DFT results

With r²SCAN, we obtain for Rh8GeSb2 (space group Immm) an ωp of 2.83 eV, a root-mean-square Fermi velocity of 3.74 ×10⁵ m/s, a resistivity–mean free path product (ρλ) of 25.5 ×10⁻¹⁶ Ω m², a ħω_p,min of 2.46 eV, a largest intraband plasma frequency of 3.23 eV and a product of bulk resistivity and mean free path (ρ0λ) along the optimal axis of 20.2 ×10⁻¹⁶ Ω m².

With r²SCAN, we obtain for Al3ZnZr3Ge2 (space group P-62m) an ωp of 2.69 eV, a root-mean-square Fermi velocity of 2.95 ×10⁵ m/s, a resistivity–mean free path product (ρλ) of 21.9 ×10⁻¹⁶ Ω m², a ħω_p,min of 2.13 eV, a largest intraband plasma frequency of 2.92 eV and a product of bulk resistivity and mean free path (ρ0λ) along the optimal axis of 18.9 ×10⁻¹⁶ Ω m².

With r²SCAN, we obtain for GaPt4Mg5 (space group P4/mmm) an ωp of 6.39 eV, a root-mean-square Fermi velocity of 8.84 ×10⁵ m/s, a resistivity–mean free path product (ρλ) of 11.3 ×10⁻¹⁶ Ω m², a ħω_p,min of 6.21 eV, a largest intraband plasma frequency of 6.47 eV and a product of bulk resistivity and mean free path (ρ0λ) along the optimal axis of 10.4 ×10⁻¹⁶ Ω m².

Calculations on CrRu4Al3 (space group I4/mmm) with r²SCAN yield an ωp of 3.67 eV, a root-mean-square Fermi velocity of 3.89 ×10⁵ m/s, a resistivity–mean free path product (ρλ) of 16.0 ×10⁻¹⁶ Ω m², a ħω_p,min of 2.76 eV, a largest intraband plasma frequency of 4.04 eV and a product of bulk resistivity and mean free path (ρ0λ) along the optimal axis of 14.0 ×10⁻¹⁶ Ω m².

With r²SCAN, we obtain for SrYPd4In2 (space group P-6m2) an ωp of 5.14 eV, a root-mean-square Fermi velocity of 6.43 ×10⁵ m/s, a resistivity–mean free path product (ρλ) of 12.9 ×10⁻¹⁶ Ω m², a ħω_p,min of 3.37 eV, a largest intraband plasma frequency of 5.82 eV and a product of bulk resistivity and mean free path (ρ0λ) along the optimal axis of 10.2 ×10⁻¹⁶ Ω m².

With r²SCAN, we obtain for Ga8Pt6Ge (space group R-3) an ωp of 4.57 eV, a root-mean-square Fermi velocity of 8.74 ×10⁵ m/s, a resistivity–mean free path product (ρλ) of 21.9 ×10⁻¹⁶ Ω m², a ħω_p,min of 3.15 eV, a largest intraband plasma frequency of 5.13 eV and a product of bulk resistivity and mean free path (ρ0λ) along the optimal axis of 17.6 ×10⁻¹⁶ Ω m².

With r²SCAN, we obtain for Zn3Pt2Sc2 (space group C2/m) an ωp of 4.31 eV, a root-mean-square Fermi velocity of 4.98 ×10⁵ m/s, a resistivity–mean free path product (ρλ) of 14.2 ×10⁻¹⁶ Ω m², a ħω_p,min of 3.40 eV, a largest intraband plasma frequency of 5.11 eV and a product of bulk resistivity and mean free path (ρ0λ) along the optimal axis of 10.8 ×10⁻¹⁶ Ω m².

With r²SCAN, we obtain for Pd2Pt3Zn (space group Fddd) an ωp of 3.88 eV, a root-mean-square Fermi velocity of 2.71 ×10⁵ m/s, a resistivity–mean free path product (ρλ) of 10.4 ×10⁻¹⁶ Ω m², a ħω_p,min of 3.44 eV, a largest intraband plasma frequency of 4.36 eV and a product of bulk resistivity and mean free path (ρ0λ) along the optimal axis of 8.86 ×10⁻¹⁶ Ω m².

With r²SCAN, we obtain for RuSc6Ge2 (space group P-62m) an ωp of 1.67 eV, a root-mean-square Fermi velocity of 2.01 ×10⁵ m/s, a resistivity–mean free path product (ρλ) of 39.8 ×10⁻¹⁶ Ω m², a ħω_p,min of 1.37 eV, a largest intraband plasma frequency of 2.15 eV and a product of bulk resistivity and mean free path (ρ0λ) along the optimal axis of 26.0 ×10⁻¹⁶ Ω m².

Calculations on FeNb2Ta (space group I4/mmm) with r²SCAN yield an ωp of 4.96 eV, a root-mean-square Fermi velocity of 4.65 ×10⁵ m/s, a resistivity–mean free path product (ρλ) of 10.2 ×10⁻¹⁶ Ω m², a ħω_p,min of 3.64 eV, a largest intraband plasma frequency of 5.50 eV and a product of bulk resistivity and mean free path (ρ0λ) along the optimal axis of 8.34 ×10⁻¹⁶ Ω m².

With r²SCAN, we obtain for EuIn2 (space group P63/mmc) an ωp of 1.69 eV, a root-mean-square Fermi velocity of 4.58 ×10⁵ m/s, a resistivity–mean free path product (ρλ) of 81.8 ×10⁻¹⁶ Ω m², a ħω_p,min of 1.26 eV, a largest intraband plasma frequency of 1.87 eV and a product of bulk resistivity and mean free path (ρ0λ) along the optimal axis of 67.5 ×10⁻¹⁶ Ω m².

Calculations on Sr3InO (space group C2/c) with r²SCAN+rVV10 yield an ωp of 2.47 eV, a root-mean-square Fermi velocity of 4.84 ×10⁵ m/s, a resistivity–mean free path product (ρλ) of 42.2 ×10⁻¹⁶ Ω m², a ħω_p,min of 0.81 eV, a largest intraband plasma frequency of 3.52 eV and a product of bulk resistivity and mean free path (ρ0λ) along the optimal axis of 23.3 ×10⁻¹⁶ Ω m².

With r²SCAN, we obtain for La2CuN (space group Cmcm) an ωp of 3.57 eV, a root-mean-square Fermi velocity of 3.95 ×10⁵ m/s, a resistivity–mean free path product (ρλ) of 16.4 ×10⁻¹⁶ Ω m², a ħω_p,min of 2.34 eV, a largest intraband plasma frequency of 4.05 eV and a product of bulk resistivity and mean free path (ρ0λ) along the optimal axis of 13.0 ×10⁻¹⁶ Ω m².

With r²SCAN, we obtain for Sr2AgAu3Sn4 (space group P-4m2) an ωp of 5.09 eV, a root-mean-square Fermi velocity of 8.39 ×10⁵ m/s, a resistivity–mean free path product (ρλ) of 16.4 ×10⁻¹⁶ Ω m², a ħω_p,min of 4.50 eV, a largest intraband plasma frequency of 5.36 eV and a product of bulk resistivity and mean free path (ρ0λ) along the optimal axis of 14.4 ×10⁻¹⁶ Ω m².

With r²SCAN, we obtain for BaNi6Ga12 (space group R-3m) an ωp of 3.11 eV, a root-mean-square Fermi velocity of 4.42 ×10⁵ m/s, a resistivity–mean free path product (ρλ) of 24.8 ×10⁻¹⁶ Ω m², a ħω_p,min of 3.08 eV, a largest intraband plasma frequency of 3.17 eV and a product of bulk resistivity and mean free path (ρ0λ) along the optimal axis of 24.4 ×10⁻¹⁶ Ω m².

Calculations on Hf2CoRu5B2 (space group P4/mbm) with r²SCAN yield an ωp of 3.04 eV, a root-mean-square Fermi velocity of 3.44 ×10⁵ m/s, a resistivity–mean free path product (ρλ) of 19.8 ×10⁻¹⁶ Ω m², a ħω_p,min of 2.56 eV, a largest intraband plasma frequency of 3.81 eV and a product of bulk resistivity and mean free path (ρ0λ) along the optimal axis of 12.8 ×10⁻¹⁶ Ω m².